{"compound": "HfC", "space_group": "Fm-3m", "system": "dissolved Pd, rich limits set by the pure elements or spontaneous vacancies, ignoring other compounds", "method": "RPBE on r²SCAN geometries", "remark": "the same calculation in r2SCAN missed its lab check", "equilibrium activation energy for diffusion by the C vacancy mechanism, relative to its most stable site (Hf-rich limit) [eV]": 3.22, "equilibrium E_a for C-vacancy-assisted diffusion from the ground-state site, C-rich [eV]": 4.90}
{"compound": "α-cristobalite SiO2(101) surface with 4.9 single silanol groups/nm²", "system": "reaction In-O-H* + Sn(NMe2)4 → In-O-Sn(NMe2)3* + HNMe2 (next cycle's ligand exchange; following O-H* + InMe3 → O-InMe2* + CH4 and then O-InMe2* + H2O → O-InMe(OH)* + CH4 and then O-InMe(OH)* + H2O → O-In(OH)2* + CH4; the grafted In is bonded to one O and one OH of the surface), calculated in a cell of 1.63 square nanometers", "method": "rev-vdW-DF2//r²SCAN+rVV10", "remark": "not checked against measurements; the starting surface has a lower form", "reactant adsorption energy (negative if bound) [eV]": -2.02, "reaction energy with reactants and products at infinite separation [eV]": -1.42, "E_rxn at the preferred site among those considered (non-interacting reactants to non-interacting products) [eV]": -1.49, "relative energy of the adsorbed product state before desorption (separated reactants = 0) [eV]": -2.06, "volatile by-product desorption energy [eV]": 0.64}
{"compound": "cubic yttrium oxide", "space_group": "Ia-3, no. 206", "system": "zirconium replacing yttrium neighboring silicon replacing yttrium, charge -2, C1 symmetry, local vibrational mode: the only one found about its light atoms, mainly a stretch of O-Si", "method": "r²SCAN", "remark": "its lab check passed, but had no case like this", "vibrational frequency in the harmonic approximation [cm^-1]": 673, "harmonic wavenumber for ²⁸Si → ³⁰Si isotopic substitution at the Si atom of the defect [cm^-1]": 669, "ω_harm (¹⁶O→¹⁸O, one O at 1.77 Å from defect Si) [cm^-1]": 653}
{"compound": "CoCl2(10-14) with an extra CoCl2 formula unit", "system": "reaction Co* + CH3CN(g) → Co(CH3CN)* at the added Co atom (originally bonded to 4 Cl), simulation cell with a 1.49 nm² cross-section parallel to the surface", "method": "HSE06-D3(BJ)//r²SCAN+rVV10", "remark": "not checked against measurements", "energy change on ligand uptake [eV]": -1.53}
{"compound": "reaction Al(CH3CH(CH2)CH3)(hfac)* → Al(CH3CH(CH2)CH3)* + hfac* on Al/Cu-terminated θ-CuAl2(101)", "system": "hfac: hexafluoroacetylacetonate", "method": "RPBE//rev-vdW-DF2", "remark": "the saddle has no imaginary mode on a rigid slab", "activation energy (E_a) relative to the adsorbed reactant state [eV]": 1.24}
{"compound": "bare InP(110)", "system": "band of the rock of CH3 bonded to Si (mixed with the antisymmetric Si-C stretch of CH3 bonded to Si; the 4th highest in wavenumber of 4 such; 2 modes per cell) at the reacting site after the step SiMe3(NMe2) → SiMe3* + NMe2*, 1.5 nm² cell", "method": "PBEsol", "remark": "not checked against measurements; the product may have lower forms; rough, from few k-points", "sum of the two in-plane components of the infrared intensity per cell [km/mol]": 6.2}
{"compound": "the reaction Ru(CO)5* → Ru(CO)4* + CO* on Ru(0001) precovered with 10.1 O per nm²", "system": "1.59 nm² cell", "method": "optB88-vdW//rev-vdW-DF2", "remark": "the same calculation in rev-vdW-DF2 missed its lab check on clean surfaces' barriers", "TS energy vs. gas-phase reactant [eV]": -2.16, "transition-state destabilization relative to the clean surface, both energies referenced to the gas (positive = less stable) [eV]": 2.16}
{"compound": "HfZrO4", "space_group": "Pc", "system": "C on O's site next to Sc on Hf's site, polar orthorhombic phase, Hf and Zr in alternate (001) planes, charge +2, spin 1/2, on the O site with 1 Hf and 2 Zr at a mean 2.11 Å, about C1 symmetry, nucleus: Hf with 7 O at 2.02 to 2.30 Å and 1 C at 2.66 Å, 2.66 Å from the atom with the most spin", "method": "DD-PBE0 on HSE06 geometries", "remark": "the isotropic part lacks core polarization", "isotropic hyperfine coupling constant of ¹⁷⁷Hf [MHz]": 7.45, "¹⁷⁷Hf dipolar HFC A_dip (A∥ = A_iso + 2A_dip) [MHz]": 0.39}
{"compound": "magnesium and zirconium co-doped GaN, hexagonal BN-like polymorph with planarity enforced, 16.7% and 16.7% of cation sites respectively", "system": "film constrained in plane to the (0001) net of the wurtzite phase, equibiaxial strain +2%, alloy modeled by one Ga32Mg8Zr8N48 SQS", "method": "HSE06 on r²SCAN+rVV10 geometries", "remark": "not checked against measurements", "valence-band edge referenced to that of the wurtzite film, with anion-site alignment [eV]": 0.49, "energy of the lowest unoccupied state measured from the wurtzite film's, with the anions as the common reference [eV]": 0.07}
{"compound": "gaseous La(NH2)(NEtMe)2", "system": "name: amidobis(ethylmethylamido)lanthanum", "method": "binary-encounter-Bethe (BEB) theory on G0W0 levels//ωB97X-D3(BJ)", "remark": "not checked against measurements", "maximum total electron-impact ionization cross section [Å²]": 33.7, "position of the maximum in the electron ionisation cross-section [eV]": 70}
{"compound": "interstitial H near the interface of Al2O3 on Si(001)", "system": "0.2 Å into the amorphous Al2O3 from interface 1, the upper (001) face of Si against Al2O3, bonded to 1 O at charge +1, bonded to 1 Si at charge -1, Fermi level at the VBM of Si, against H2 molecules", "method": "r²SCAN", "remark": "one site in one model; its rebonding leaves an atom further out short of a bond; not checked against measurements", "E^f (q = 0) [eV]": 0.57}
{"compound": "3C-SiC:B (F-43m, 1.56% of Si sites, [B] = 7.6×10²⁰ cm⁻³)", "system": "neutral dopants on a regular lattice, r2SCAN cell of the dopant-free crystal, SOC off", "method": "TASK on r²SCAN geometries", "remark": "the same calculation in HSE06 missed its lab check", "calculated doping-induced band gap change between the host-like band edges [eV]": -0.037}
{"compound": "titanium", "space_group": "P6_3/mmc, no. 194", "system": "vacancy-mediated iron diffusion, substitutional on the Ti site, paired with V_Ti", "method": "PBEsol on r²SCAN geometries", "remark": "the same calculation in r2SCAN missed its lab check on differences between solutes; a lower path may be missing", "activation energy of diffusion with equilibrium vacancies [eV]": 2.77, "E_a for diffusion at constant c_v [eV]": 0.55}
{"compound": "bare β-Si3N4(10-10)", "system": "etch step HCl(g) → Cl (on 1 Si) + H (on 1 N) (HCl splitting its H-Cl bond, starting over Si and N), 1.32 nm² cell", "method": "RPBE//r²SCAN+rVV10", "remark": "not checked against measurements; a barrierless path may exist", "reverse activation energy [eV]": 3.43}
{"compound": "hexagonal La2O3", "space_group": "P-3m1", "system": "Hf on La's site next to Sr on La's site, charge 0, on the O site with 4 La at 2.37 to 2.45 Å, atom: O with 1 Hf at 2.14 Å, 3 La at 2.58 to 2.81 Å and 1 Sr at 2.91 Å, 2.1 Å from the defect", "method": "r²SCAN ΔSCF", "remark": "such values missed their lab check", "O 1s core-level shift relative to the same site in the perfect crystal [eV]": 0.42, "O 1s core-level binding energy shift relative to the average over O sites in the perfect crystal [eV]": 0.16, "initial-state term of ΔE_B(O 1s) (defective minus perfect crystal, same site) [eV]": 0.22, "screening contribution to the O 1s binding-energy shift with respect to the corresponding site in the pristine crystal [eV]": 0.20}
{"compound": "beta-Ga2O3", "space_group": "C2/m", "system": "F on O's site next to Li on Ga's site, charge 0, spin 1/2, on the Ga site with 4 O at a mean 1.84 Å and the O site with 3 Ga at a mean 1.91 Å, about C1 symmetry, nucleus: Ga with 4 O at 1.82 to 1.86 Å, 3.31 Å from the atom with the most spin", "method": "DD-PBE0 on HSE06 geometries", "nuclear quadrupole coupling constant (NQCC) of gallium-69 [MHz]": 16.4, "net unpaired spin inside the atomic Voronoi polyhedron [electrons]": -0.002}
{"compound": "amorphous In-Ga-Zn oxide (In:Ga:Zn = 1:1:2)", "system": "Zn atom (bonded to 4 O; 3.89 Å from the defect) at an O vacancy (charge 0; the missing O was bonded to 2 Ga and 1 Zn; nearest metals Ga at 1.5 Å, Ga at 1.7 Å, Zn at 2.0 Å, Zn at 3.5 Å and Ga at 3.6 Å)", "method": "LAK on r²SCAN geometries", "remark": "such values missed their lab check; a learned potential made the glass", "C_Q(⁶⁷Zn) [MHz]": -14.1}
{"compound": "bcc W Σ9 (114)[1-10] symmetrical tilt grain boundary containing Ru", "system": "replacing W, 2.35 solute atoms per nm²", "method": "r²SCAN + Landauer transport", "remark": "this method missed its lab check on pure metals' clean boundaries; may not be converged", "solute contribution to the specific grain boundary resistance [fΩ m²]": 0.11, "area-normalized resistance [fΩ m²]": 1.44, "average probability of electron reflection [%]": 55.5, "ballistic Landauer conductance per unit area [×10¹⁵ S/m²]": 0.3868}
{"compound": "Si–Si bond-breaking reaction of OH⁻ with SiF3-SiF3, a cluster model for silicon, in water", "system": "plus 3 explicit H2O, etchant conc. 1 M, proceeding associatively", "method": "ωB97M-V/C-PCM//B3LYP-D4", "remark": "this method missed its lab check", "G_rel of the product complex (25 °C, reference: infinitely separated reactants) [kJ mol⁻¹]": -223.4}
{"compound": "Mg3CdTe4", "space_group": "P-43m", "system": "Sb on Mg's site, an ordered alloy", "method": "HSE06", "emission FWHM at 300 K for hole capture in charge state 0 [eV]": 0.49}
{"compound": "amorphous Ga-Zn mixed oxide with a molar Ga-to-Zn ratio of 2:1", "system": "O atom (of a hydroxyl; neighbours Ga at 1.90 Å (which has 4 O), Zn at 1.98 Å (4 O), Zn at 2.46 Å (3 O); H at 0.987 Å; 0.99 Å from the defect) at interstitial H (charge -1; as a hydroxyl; nearest metals Ga at 2.4 Å, Zn at 2.5 Å, Zn at 2.6 Å, Zn at 2.6 Å and Ga at 2.7 Å)", "method": "LAK ΔSCF on r²SCAN geometries", "remark": "a learned potential made the glass; metals trap two of the electrons; includes a lasting rearrangement of the glass; without the cell's charged background, about 0.2 eV higher per unit of positive charge", "XPS chemical shift ΔE_b of the O 1s level relative to its mean in the defect-free film [eV]": 1.47}
{"compound": "oxygen interstitial close to the amorphous ZrO2/amorphous Al2O3 interface", "system": "interface 1, depth 2.7 Å into a-ZrO2, CN(Al) = 1 and CN(O) = 1 for charge +2, CN(Al) = 3 for charge -2", "method": "TASK", "remark": "one site in one model; one charge is only metastable; the glass itself may hold the carrier; includes a wider rearrangement of the stack; the defect moves or rebonds away from this site; its depth differs with its charge; the same calculation in HSE06 missed its lab check", "(+2/+1) charge transition level above the VBM of amorphous ZrO2 [eV]": -0.23}
{"compound": "amorphous GeSe", "system": "reaction Ge-Se + CH3OH → Ge-OCH3 + H-Se of one molecule with one Ge-Se bond, mean over 3 typical bonds", "method": "r²SCAN+rVV10", "remark": "this method missed its lab check on reaction energies; a learned potential made the glass; many such bonds gave no path; at some sites the search may have missed a lower form; at some sites it includes a lasting rearrangement of the glass", "reaction energy relative to the gas-phase molecule and the pristine glass (negative = exothermic) [eV]": 1.59}
{"compound": "Si_1 on clean NiAl(110)", "method": "r²SCAN+rVV10", "d_min(adatom–Ni) at the lowest-energy adsorption site [Å]": 2.24, "h_ad at the global-minimum site (zero at the clean surface's outermost atom) [Å]": 1.62, "Bader charge at the preferred adsorption site [e]": -0.20, "absolute Hirshfeld spin moment of the adatom at its most stable site [μB]": 0.00}
{"compound": "rutile SnO2", "space_group": "P42/mnm", "system": "N on O's site next to N on O's site, charge -1, spin 1/2, about Cs symmetry, nucleus: Sn with 5 O at 2.04 to 2.09 Å and 1 N at 2.10 Å, 2.1 Å from the atom with the most spin", "method": "HSE06", "net unpaired spin inside the atomic Voronoi polyhedron [electrons]": -0.005, "s contribution to the site's PAW-sphere spin magnetisation [electrons]": -0.007, "N_p↑ − N_p↓ in the atom's PAW sphere [electrons]": -0.008, "d-orbital spin population in the atom's PAW sphere [electrons]": 0.002, "f-projected spin magnetization within the atom's PAW sphere [electrons]": 0.003}
{"compound": "reaction CH4* → CH3* + H* on Ni-terminated δ-Ni2Si(100) (axes b < a < c) precovered with 7.6 CH3 per nm²", "system": "1.05 nm² of surface per periodic cell", "method": "r²SCAN+rVV10//rev-vdW-DF2", "remark": "not checked against measurements; the layer rearranges into a higher form than its reference, and a lower one may exist; the search may have missed a lower arrangement of the layer", "surface reaction energy ΔE, each adsorbate in its own cell [eV]": 1.49}
{"compound": "single Mn atom adsorbed at an A-type, square-microfaceted step of Ag(111)", "method": "r²SCAN+rVV10", "remark": "the adatom is metastable, as it's lower once it enters or rearranges the surface", "closest Ag contact distance at the base of the step [Å]": 2.69, "Bader charge at the step's foot [e]": 0.66, "magnitude of the Hirshfeld spin moment at the step's foot [μB]": 4.81}
{"compound": "aluminum nitride", "system": "yttrium replacing aluminum neighboring carbon replacing nitrogen, charge +3, C1 symmetry, local vibrational mode: the only one, mainly a stretch of N-C", "method": "RPBE at r²SCAN's lattice", "remark": "the structure may be metastable in r2SCAN", "vibrational frequency in the harmonic approximation [cm^-1]": 1066}
{"compound": "CaF2(111)", "system": "ligand transfer F* + SiHCl(CH3)2 → Cl* + SiHF(CH3)2, which hands Cl to a top Ca atom (originally bonded to 7 F), simulation cell with a 1.52 nm² cross-section parallel to the surface", "method": "RPBE//r²SCAN+rVV10", "remark": "not checked against measurements", "adsorption energy before reaction (negative if bound) [eV]": 0.21, "ΔE (separated reactants → separated products) [eV]": -0.32, "reaction energy with products still adsorbed, relative to the separated reactants [eV]": -0.13, "ΔE_des of the gaseous product [eV]": -0.19}
{"compound": "one H atom on free-standing monolayer h-BN with an O-substituted single B vacancy (its 3 rim atoms replaced by O)", "method": "transition-state theory on rev-vdW-DF2 on r²SCAN+rVV10 geometries", "remark": "not checked against measurements; the atom probably desorbs more easily than it passes; rough, by a factor of ten or more; no tunnelling", "log10 k (k in s⁻¹) for crossing the sheet's penetration barrier at 25 °C, starting from the landing site": -5.9, "log10 k (k in s⁻¹) for crossing the sheet's penetration barrier at 400 °C, starting from the landing site": 3.5}
{"compound": "interstitial Rh in amorphous Si4O5N2", "system": "mean of per-cell minimum-energy sites", "method": "r²SCAN", "remark": "not checked against measurements; a learned potential made the glass; inside a band", "(+3/+2) defect level above the top of the valence band [eV]": -1.23}
{"compound": "elementary step SiHCl3(ads) → SiCl3(ads) + H(ads) on CsCl-structured RuSi(110) terminated by both Ru and Si, at Ru precoverage of 16.5 nm⁻²", "system": "0.97 nm² of surface per periodic cell", "method": "harmonic transition-state theory on optB88-vdW//rev-vdW-DF2", "remark": "the same calculation in rev-vdW-DF2 missed its lab check on clean surfaces' barriers; the program warned about an electronic state; an adsorbed state may be short-lived; it may split as it lands; the saddle is mainly another motion than the bond's breaking; may be too fast, as any rise to the separated fragments isn't counted", "log10(k_1/s⁻¹), forward step, T = 200 °C": 11.1, "log10(k_1/s⁻¹), forward step, T = 300 °C": 11.4, "log10(k_1/s⁻¹), forward step, T = 400 °C": 11.5}